amorphous InGaZnO₄ with a surface OH density of 6.9 nm⁻², In atom (in C5H8InO3; bonded to 3 O, and to 2 O of the surface) of the adsorbed product of the step O-In(acac)2* + H2O → O-In(OH)(acac)* + Hacac (earlier: In(acac)3 binds at O-H and loses acac as Hacac), areal coverage of 0.86 per square nanometer / PBEsol ΔSCF on r²SCAN+rVV10 geometries (remark: its lab check passed, but had no case like this; one small patch, and a learned potential made the glass; the surface is metastable, as it has a lower form; the product may have lower forms) / In 3d5/2 CLS relative to the substrate component: 0.69 eV